formula  symmetry  theory  formation energy from the elements [eV per atom]
ordered Cs₀.₅Na₀.₅Sn  No. 142  r²SCAN  -0.31
CmNiOs  Imma  r²SCAN  -0.26